{"formula": "Zr3Mo", "sg": "Immm", "xc": "OFR2", "cell volume per atom [Å³/atom]": 20.6}
{"formula": "Al3CoNb3Si2", "sg": "P-62m", "xc": "r²SCAN", "formation energy from the elements [eV per atom]": -0.52}
{"formula": "GaAlY6Se4", "sg": "C2/m", "case": "+1.5% biaxial strain in the (001) plane, other dimensions held", "xc": "r²SCAN", "DOS near EF (about ±0.4 eV) [states/eV per atom]": 0.247, "E_strained − E_unstrained [meV per atom]": 5.520, "mean in-plane normal stress in the tension-positive convention [GPa]": 2.286}
{"formula": "anti-ReO3-type Na3N", "xc": "DFT-LDA", "wavenumber of the lowest-lying optical phonon at the Brillouin zone centre (negative if imaginary) [cm-1]": 100.4}